Computed values

bare Rh(111), surface Rh atom (bonded to 9 Rh, and to N of the adsorbate; 0.2 Å above the adsorbate-free surface's top heavy atom; one of 2 alike) beside intact adsorbed Sn(NMe2)4, coverage 1.01 per nm²; PBEsol ΔSCF on r2SCAN+rVV10 geometries (remark: its lab check passed, but had no case like this; partly dissociated, with a bond stretched by over 18%; at best metastable, as a reacted form is lower); Rh 3d5/2 core-electron binding energy (CEBE) from E$_{F}$ on a scale anchored to one measured line: 307.20 eV; Rh 3d5/2 CLS relative to the substrate component: -0.02 eV